- InLa2Pd4Zn3 (P-4m2, no. 115): r²SCAN reflectivity (450 nm) 48 %, reflectivity (550 nm) 56 %, reflectivity (633 nm) 60 %, reflectivity (650 nm) 63 %
- AuPo2Rb (P4/mbm, no. 127): r²SCAN+rVV10 shifted to the HSE06 gap computed offset of the absorption onset above the band gap 0.62 eV, photon energy hν at the 10 per micron onset of direct absorption 1.53 eV, photovoltaic efficiency limit of a 0.5 μm film from direct optical transitions 15.7 %